Simulation summary

When the InxGa1−xSb (x = 0.4375)/InxGa1−xAs (x = 0.875) heterojunction (substrate: GaSb(110)) is calculated with HSE06 + SOC, the valence band offset Ev(In0.4375Ga0.5625Sb) − Ev(In0.875Ga0.125As) is 0.733 eV and the calculated bandgap of In0.4375Ga0.5625Sb is 0.360 eV.
When Ag3 Au1 La2 Zn4 [P-4m2] is calculated with r2SCAN, the absolute value of eQV_zz/h at the gold nucleus is 114 MHz and the highest nuclear quadrupole resonance frequency of gold is 57.2 MHz.